First-principles data

formula	space group	case	theory	remark	result
AlN(10$\bar{1}$0) with OH on every surface Al and H on every surface N, one per atom	-	reaction O-H* + Ti(NMe2)4 → O-Ti(NMe2)3* + HNMe2 (first ligand exchange), 0.93 nm² cell	transition-state theory on HSE06-D3(BJ)//r²SCAN+rVV10	r2SCAN+rVV10 missed its lab check on barriers; a lower path may exist	log10 of the rate constant of crossing the barrier in s⁻¹ (from the adsorbed state, 100 °C) 11.2; log10 of the rate constant of crossing the barrier in s⁻¹ (from the adsorbed state, 200 °C) 11.4; log10 of the rate constant of crossing the barrier in s⁻¹ (from the adsorbed state, 300 °C) 11.5; log10 of the rate constant of crossing the barrier in s⁻¹ (from the adsorbed state, 400 °C) 11.5
clean cubic TaN(100) in a distorted geometry	-	surface Ta atom (bonded to 5 N and H, and to C of the adsorbate; 0.7 Å below the adsorbate-free surface's top heavy atom; one of 2 alike) beside intact adsorbed GaMe3, coverage 0.65 per nm²	RPBE ΔSCF on r²SCAN+rVV10 geometries	its lab check passed, but had no case like this; the thin slab distorts; the surface is metastable, as it has a lower form; the slab is probably too thin, so it may be 0.4 eV off; its calibration, in a metal, may not carry over	core-level Ta 4f7/2 binding energy (from the Fermi level, calibrated to one measured line) 23.83 eV
GaP	-	substitutional Pd impurity at the Ga site (PdGa), net spin 1 μB at charge -2 and 0 μB at charge -3	r²SCAN	such values missed their lab check	emission width at 0 K (hole capture at charge -3) 0.14 eV
pre-reaction complex of the gas-phase ligand exchange WH(O)Cl$_3$ + BH$_3$ → WH$_2$(O)Cl$_2$ + BH$_2$Cl	-	singlet	ωB97X-D3(BJ)	-	W-Cl distance (bond that the reaction breaks) 2.26 Å; W-Cl Mayer bond order (bond that the reaction breaks) 1.21; B-H distance (bond that the reaction breaks) 1.36 Å; B-H Mayer bond order (bond that the reaction breaks) 0.43; W-H distance (bond that the reaction forms) 1.88 Å; W-H Mayer bond order (bond that the reaction forms) 0.50
monoclinic ZrO$_2$	P2$_1$/c	substitutional N impurity at the O site neighboring a substitutional Ti impurity at the Zr site (NO–TiZr), charge +4, at a 3-fold site of O, C1 symmetry, local vibrational mode: the 2nd highest of 2, an asymmetric O-N-O stretch	r²SCAN	its lab check passed, but had no case like this	harmonic wavenumber 908 cm-1; harmonic wavenumber (¹⁵N in place of ¹⁴N at the defect's N) 890 cm-1; harmonic wavenumber (¹⁸O in place of ¹⁶O at an O 1.39 Å from the defect's N) 897 cm-1
amorphous In-Ga-Zn oxide (In:Ga:Zn = 3:1:2)	-	metal with a share of the trapped electrons at an O vacancy holding one H (charge -1; with two electrons trapped on metals)	r²SCAN	such values missed their lab check, which had only other elements; a learned potential made the glass; most sites may ionize in a larger cell; some sites aren't minima in HSE06; some sites include a lasting rearrangement of the glass; most sites are probably less stable than at charge +1	size of the quadrupole coupling C_Q of ¹¹⁵In (mean over the 4 sites where it's bonded to 4 O and 1 H) 262 MHz; size of the quadrupole coupling C_Q of ¹¹⁵In (mean over the 7 sites where it's bonded to 5 O) 239 MHz
cassiterite (SnO$_2$)	-	substitutional Ti impurity at the Sn site (TiSn), net spin 1 μB at charge +1 and 0 μB at charge 0	HISS	from an extrapolated curve; such values missed their lab check	relaxation energy (charge +1, from the geometry of charge 0) 1.43 eV; Huang Rhys factor (charge +1, from the geometry of charge 0) 41
missing aluminum atom near the interface of Al$_{0.25}$Ga$_{0.75}$N coherently grown on GaN(0001)	-	6.1 Å into the Al0.25Ga0.75N from interface 2, the N face, (000-1), of GaN against Al0.25Ga0.75N, at a site bonded to 4 N	TASK	one site in one model; not converged with the cell's size; the same calculation in HSE06 missed its lab check	transition level above valence band of GaN (-2/-3) 1.60 eV
hydroxylated α-Al$_2$O$_3$(0001) termination with 15.3 μ-OH/nm²	-	In atom (bonded to 3 N, and to O of the surface) of intact adsorbed In(NMe2)3, coverage 0.73 per nm²	PBEsol ΔSCF on r²SCAN+rVV10 geometries	not checked against measurements	core-level In 3d5/2 binding-energy shift (relative to In bonded to 3 N in gaseous In(NMe2)3) -1.04 eV
pristine MgO(100)	-	N atom (bonded to 2 C and Zr, and to Mg of the surface; N-C 1.46 Å, N-Zr 2.17 Å, N-surface Mg 2.29 Å; one of 2 alike) of intact adsorbed Zr(NMe2)4, coverage 0.71 per nm²	r²SCAN on r²SCAN+rVV10 geometries	-	Bader charge of N (ground state) -1.32 e; Bader charge of N (with the core hole, counting its charge) -1.24 e; adsorbate's gain of Bader electrons with the core hole (which overstates the charge transfer) 0.13
AlH2F adsorbed on Al/Ru-terminated RuAl(110)	-	-	RPBE//rev-vdW-DF2	the same calculation in rev-vdW-DF2 missed its lab check on binding energies	harmonic free energy of adsorption at 10 Pa (200 °C) -2.08 eV; harmonic free energy of adsorption at 10 Pa (300 °C) -1.84 eV; harmonic free energy of adsorption at 10 Pa (400 °C) -1.60 eV
gaseous TaClBr4	-	name: tetrabromochlorotantalum	G0W0@ωB97X-D3(BJ)//ωB97X-D3(BJ)	not checked against measurements	binding energy of occupied level 1 (counted from the highest, with levels of like energy grouped) 10.3 eV; binding energy of occupied level 2 (counted from the highest, with levels of like energy grouped) 10.8 eV; binding energy of occupied level 3 (counted from the highest, with levels of like energy grouped) 11.1 eV; binding energy of occupied level 4 (counted from the highest, with levels of like energy grouped) 11.2 eV; binding energy of occupied level 5 (counted from the highest, with levels of like energy grouped) 12.2 eV; binding energy of occupied level 6 (counted from the highest, with levels of like energy grouped) 12.5 eV
bare (0001)-oriented β-Si$_3$N$_4$ surface	-	band of the antisymmetric C-H stretch of CH3 bonded to N (the highest in wavenumber of 3 such; one mode per cell) at the reacting site after the step SiMe3(NMe2) → SiMe3* + NMe2*, 1.5 nm² cell	rev-vdW-DF2	not checked against measurements; the product may have lower forms	infrared intensity (per cell, field normal to the surface) 0.1 km/mol
surface-hydroxylated m-HfO$_2$(001) (7.6 OH_br/nm²)	-	O atom (bonded to H and O, and to Hf of the surface) of intact adsorbed H2O2, coverage 0.95 per nm²	r²SCAN ΔSCF on r²SCAN+rVV10 geometries	its lab check passed, but had no case like this; less sure, as electrons probably drifted into a level that the hole pulls down	core-level O 1s binding energy (from the vacuum level of the adsorbate-free surface, calibrated to one measured line) 539.94 eV; core-level O 1s binding-energy shift (relative to the substrate's own line) 4.64 eV; final-state (screening) part of the O 1s shift (relative to the substrate's own line) 1.23 eV
amorphous In-Zn oxide (In:Zn = 2:1)	-	Zn atom (bonded to 4 O at 1.91 to 2.06 Å) (the lower in coupling of 2 such), defect-free, quenched sample 5	r²SCAN	such values missed their lab check; a learned potential made the glass	quadrupole coupling C_Q of ⁶⁷Zn -22.3 MHz; field-gradient asymmetry η 0.08
gas-phase reaction Hf(CH3O)(MeCp)2(CH3) + cyclo[CH2SiH2CH2SiH2] → Hf(CH2SiH2CH2SiH2(cyclo[CHCHCHCHC(CH3)]))(CH3O)(MeCp)(CH3)	-	second reactant: a molecular model of a carbosilane ring of two Si; surface modeled: a low-k organosilicate	PBE0-D3(BJ)//ωB97X-D3(BJ)	not checked against measurements	reaction enthalpy at 298 K 31.6 kJ/mol
otherwise clean Ge(001)-2×1, with one Ga atom as the first atom's partner in its dimer	-	reaction Cl* + H* → HCl(g) (recombinative desorption) at neighbouring atoms of two dimers in one row (Ge-Cl and Ge-H), 2.56 nm² cell	r²SCAN+rVV10	the saddle may be that of another motion	Cl-H distance at the transition state (a bond that the reaction forms) 1.30 Å; Ge-H distance at the transition state (a bond that the reaction breaks) 2.72 Å; Ge-Cl distance at the transition state (a bond that the reaction breaks) 3.69 Å; lower bound on the transition state's imaginary frequency 44 cm-1
single Ag adatom on the Al(100) surface	-	-	r²SCAN+rVV10	this method missed its lab check on metal adatoms	adsorption energy from the free atom (negative if bound) -2.911 eV
interstitial O in a non-crystalline In-Ga-Zn mixed oxide (In:Ga:Zn = 1:2:1 by moles of metal)	-	at a site where it rests at charge 0 as a peroxide ion, with O bonded to Ga at 1.93 Å, Zn at 1.99 Å, and O bonded to Ga at 1.84 Å	DD-PBE0	a learned potential made the glass; not checked against measurements, and a related check on crystals missed; one site in one model	transition level below conduction band (0/-2) 1.62 eV; transition level above valence band (0/-2) 2.32 eV
Rh	Fm$\bar{3}$m	[1$\bar{1}$2]-oriented step edge on the (110) face, unreconstructed, one layer high, from the vicinal (5 3 -1) surface with terraces 4.4 Å wide	r²SCAN+rVV10 on rescaled PBEsol geometries	run without spin, though a magnetic state lies lower; rough, as it depends on the slab's thickness; such dipoles came out smaller than the few measured ones	step dipole moment per period (positive if it lowers the work function) -0.030 D
SiCl$_2$CH$_2$CHCH$_2$(a) → CH$_2$CHCH$_2$(a) + SiCl$_2$(a), CoSi$_2$(110), Co/Si termination	-	-	RPBE//rev-vdW-DF2	-	activation barrier from the adsorbed reactant 1.11 eV
bare molybdenum (110) substrate	-	loss peak (mostly the antisymmetric C-H stretch of CH3 bonded to Si) in the infrared difference spectrum (after less before, reacting groups only, field normal to the surface, 20 cm-1 line width) of the step Cl* + SiMe3* → SiMe3Cl (earlier: SiMe3Cl dissociates at its bond to Cl), 1.1 nm² cell	r²SCAN+rVV10	not checked against measurements; the product may have lower forms	infrared intensity lost (per cell, as that of one line of the same height) 3.5 km/mol
single oxygen vacancy flanked by 2 N that substitute for 2 O, near the interface of amorphous Al$_2$O$_3$ on amorphous InGaZnO$_4$	-	0.6 Å into the amorphous Al2O3 from interface 1	TASK	one site in one model; one charge is only metastable; involves a charge at which two N have bonded as N2 or its anion; the defect moves or rebonds away from this site; includes a wider rearrangement of the stack; an unsure charge correction; the same calculation in HSE06 missed its lab check	transition level above valence band of amorphous InGaZnO4 (+6/+5) 4.42 eV
ZnEt2 adsorbed on Ge(100)-(2×1), with one SH and one H on each dimer, and every SH on the same side of the row	-	coverage 0.78 per nm², intact	r²SCAN+rVV10	at best metastable, as a reacted form is lower in r2SCAN+rVV10	deformation energy of the surface 0.02 eV; deformation energy of the adsorbate 0.04 eV; interaction energy of the deformed adsorbate and surface -0.74 eV; nonlocal dispersion term of the adsorption energy -0.39 eV
RhSi	Pnma	Co interstitial migration, axes b < a < c	r²SCAN	not checked against measurements	migration barrier (along [010]) 1.54 eV; migration barrier (within the (100) plane) 2.08 eV; migration barrier (in all three dimensions) 2.16 eV; solution energy at the highest saddle (against bulk Co) 3.30 eV
GaN	-	substitutional Al impurity at the Ga site neighboring a substitutional Mg impurity at the Ga site (AlGa–MgGa), charge 0, spin 1/2, about C1 symmetry, nucleus: Ga with 4 N at 1.90 to 1.96 Å, 1.9 Å from the atom with the most spin	r²SCAN on HSE06 geometries	may not be the lowest state of this charge; not fully relaxed; the cell is far too small for this state; the isotropic part lacks core polarization; in a test radical the isotropic part was over 25% off the all-electron value	isotropic ⁶⁹Ga hyperfine coupling a -27.5 MHz; axial ⁶⁹Ga hyperfine coupling b (A∥ = a + 2b) 0.91 MHz
InN:Sn (P6₃mc) with [Sn] = 8.9×10²⁰ cm⁻³ (2.78% of In sites)	-	periodic array of neutral dopants, at the undoped r2SCAN lattice, no spin-orbit coupling	HSE06 on r²SCAN geometries	not checked against measurements	Fermi level above the conduction band edge (undoped host with as many electrons in jellium) 1.596 eV
N on O's site with added H near the interface of amorphous Al2O3 on amorphous InGaZn4O7	-	2.2 Å into the amorphous InGaZn4O7 from interface 1	HSE	one site in one model; the passivant doesn't stay bonded at the defect	net spin moment (charge state +4) 2 μB; largest Hirshfeld spin of one atom, on N (charge state +4) 1.02 μB
MoSi$_2$	I4/mmm	cleavage fracture on a (001) plane decorated with Fe_Mo substitutional defects, C11b structure, 2.44 Fe per nm² or 1 per 4 primitive cells of the plane, neutral cell, cut between atomic planes 1.33 Å apart, with Si outermost on both sides	r²SCAN	-	traction (at a rigid opening of 0.25 Å) 26.0 GPa; traction (at a rigid opening of 0.45 Å) 32.6 GPa; traction (at a rigid opening of 0.56 Å) 33.2 GPa; traction (at a rigid opening of 0.65 Å) 32.8 GPa; traction (at a rigid opening of 0.9 Å) 29.0 GPa; traction (at a rigid opening of 1.4 Å) 16.5 GPa
a 6-atom Rh cluster on α-cristobalite SiO2(101) with 2.4 OSiMe3 and 2.4 OH per nm²	-	lowest flat-lying form	r²SCAN+rVV10	may include a change of the surface itself; an atom lies within the surface; the flat form isn't level	shortest distance to a surface H atom 1.66 Å; net Bader charge on the cluster 0.28 e; net Hirshfeld spin moment on the cluster 0.1 μB; adhesion energy against the free cluster frozen in this shape (positive if bound) 3.10 eV
amorphous Ga-Zn oxide (Ga:Zn = 1:1)	-	Ga atom (bonded to 4 O; 2.42 Å from the defect) at an O vacancy (charge +2; the missing O was bonded to 2 Ga and 1 Zn; nearest metals Zn at 1.8 Å, Ga at 2.0 Å, Ga at 2.4 Å, Ga at 3.0 Å and Zn at 3.2 Å)	r²SCAN	such values missed their lab check; a learned potential made the glass; the sign means little, as η is near 1	quadrupole coupling C_Q of ⁷¹Ga 22.7 MHz; field-gradient asymmetry η 0.92
amorphous gallium-zinc oxide (5:1 Ga:Zn)	-	O atom (bonded to 3 Ga; 3.09 Å from the defect) at an O vacancy (charge 0; the missing O was bonded to 2 Ga and 1 Zn; nearest metals Ga at 1.6 Å, Ga at 1.6 Å, Zn at 2.3 Å, Ga at 2.9 Å and Ga at 3.2 Å)	HSE06 on r²SCAN geometries	such values missed their lab check; a learned potential made the glass	quadrupole coupling C_Q of ¹⁷O 5.58 MHz